When an O atom (bonded to 1 In, 1 Ga and 1 Zn; to 2 In, 1 Ga and 1 Zn without the defect; 2.68 Å from the defect) at interstitial H (charge -1; as a hydroxyl; nearest metals Ga at 2.5 Å, Zn at 2.5 Å, Ga at 2.9 Å, Zn at 2.9 Å and Zn at 3.2 Å) in a-InGaZnO4 at a low density of 4.75 g/cm³ is calculated with r2SCAN (remark: such values missed their lab check; a learned potential made the glass; metals trap two of the electrons, and in HSE06 such forms are almost never as stable as charge +1; includes a lasting rearrangement of the glass), the ¹⁷O QCC (C_Q) is 4.78 MHz and the asymmetry parameter of the nuclear quadrupole interaction is 0.40.
When an O atom (bonded to 2 Ga and 1 Zn; 3.54 Å from the defect) at an O vacancy (charge +2; the missing O was bonded to 2 In and 1 Ga; nearest metals Ga at 2.2 Å, In at 2.5 Å, In at 2.6 Å, Ga at 3.1 Å and In at 3.4 Å) in amorphous In-Ga-Zn oxide (In:Ga:Zn = 1:4:1) is calculated with r2SCAN (remark: such values missed their lab check; a learned potential made the glass), the ¹⁷O QCC (C_Q) is 4.97 MHz and the asymmetry parameter of the nuclear quadrupole interaction is 0.31.
We ran LAK on r2SCAN geometries on an O atom (bonded to 3 In and 1 Zn; 2.69 Å from the defect) at an O vacancy holding one H (charge -1; as H on metal; the missing O was bonded to 1 In and 2 Zn; nearest metals Zn at 1.8 Å, Zn at 2.0 Å, In at 2.2 Å, In at 3.2 Å and Zn at 3.3 Å) in amorphous ternary oxide containing indium and zinc in a mole ratio of 1 to 2 (remark: such values missed their lab check; a learned potential made the glass; it may ionize in a larger cell; metals trap two of the electrons, and in HSE06 such forms are almost never as stable as charge +1) and found that its ¹⁷O QCC (C_Q) is 2.69 MHz.
We ran LAK on r2SCAN geometries on an O atom (of a hydroxyl; neighbours Zn at 2.01 Å (which has 4 O), Zn at 2.08 Å (5 O), In at 2.36 Å (6 O); H at 0.970 Å; 0.97 Å from the defect) at interstitial H (charge +1; as a hydroxyl; nearest metals Zn at 2.4 Å, Zn at 2.6 Å, Zn at 2.9 Å, In at 2.9 Å and In at 3.4 Å) in amorphous In-Ga-Zn-O (In:Ga:Zn = 1:1:2) (remark: such values missed their lab check; a learned potential made the glass) and found that its ¹⁷O QCC (C_Q) is -7.01 MHz and its asymmetry parameter of the nuclear quadrupole interaction is 0.18.
When an O atom (bonded to 3 In and 1 Ga; 3.76 Å from the defect) at an O vacancy (charge 0; the missing O was bonded to 4 In; nearest metals In at 1.9 Å, In at 2.1 Å, In at 2.3 Å, In at 3.0 Å and Ga at 3.2 Å) in amorphous ternary oxide containing indium and gallium in a mole ratio of 3 to 1 is calculated with HSE06 on r2SCAN geometries (remark: such values missed their lab check; a learned potential made the glass; it may ionize in a larger cell), the ¹⁷O QCC (C_Q) is 2.47 MHz.
When an O atom (bonded to 3 In and 1 Zn at 2.06 to 2.34 Å) in amorphous In-Ga-Zn oxide (In:Ga:Zn = 3:1:2) (defect-free, quenched sample 3) is calculated with r2SCAN with semicore states (remark: such values missed their lab check; a learned potential made the glass), the ¹⁷O QCC (C_Q) is -1.96 MHz.
We ran r2SCAN with semicore states on an O atom (bonded to 1 Ga and 2 Zn at 1.82 to 2.07 Å) in amorphous In-Ga-Zn oxide (In:Ga:Zn = 1:3:2) (defect-free, quenched sample 4) (remark: such values missed their lab check; a learned potential made the glass) and found that its ¹⁷O QCC (C_Q) is -2.80 MHz.
When an O atom (bonded to 2 In and 1 Ga at 1.87 to 2.15 Å) in amorphous In-Ga-Zn-O (In:Ga:Zn = 2:2:1) (defect-free quenched configuration #2) is calculated with HSE06 on r2SCAN geometries (remark: such values missed their lab check; a learned potential made the glass), the ¹⁷O QCC (C_Q) is 6.42 MHz.
We ran HSE06 on r2SCAN geometries on an O atom (bonded to 3 Ga; 3.01 Å from the defect) at interstitial H (charge +1; as a hydroxyl; nearest metals Ga at 2.4 Å, Ga at 2.5 Å, Ga at 2.5 Å, Ga at 2.7 Å and Ga at 2.8 Å) in Ga2O3 with an amorphous structure (remark: such values missed their lab check; a learned potential made the glass) and found that its ¹⁷O QCC (C_Q) is 4.54 MHz.
When an O atom (bonded to 4 In at 2.06 to 2.60 Å) in amorphous In2O3 (defect-free, quenched sample 4) is calculated with r2SCAN with semicore states (remark: such values missed their lab check; a learned potential made the glass), the ¹⁷O QCC (C_Q) is -1.81 MHz.
When an O atom (bonded to 1 In, 1 Ga and 2 Zn; 1.85 Å from the defect) at interstitial H (charge -1; as a hydroxyl; nearest metals Zn at 2.4 Å, Zn at 2.4 Å, Zn at 2.6 Å, Zn at 2.7 Å and In at 2.7 Å) in amorphous In-Ga-Zn-O (In:Ga:Zn = 1:3:6) is calculated with HSE06 on r2SCAN geometries (remark: such values missed their lab check; a learned potential made the glass; it may ionize in a larger cell; metals trap two of the electrons, and in HSE06 such forms are almost never as stable as charge +1), the ¹⁷O QCC (C_Q) is -2.60 MHz.
When an O atom (bonded to 3 In and 1 Ga; 3.55 Å from the defect) at interstitial H (charge -1; as H on metal; nearest metals In at 1.8 Å, In at 1.9 Å, Ga at 3.1 Å, Ga at 3.3 Å and In at 3.3 Å) in amorphous In-Ga-Zn-O (In:Ga:Zn = 10:1:1) is calculated with HSE06 on r2SCAN geometries (remark: such values missed their lab check; a learned potential made the glass; usually not the lowest form at this charge; includes a lasting rearrangement of the glass), the ¹⁷O QCC (C_Q) is -2.07 MHz.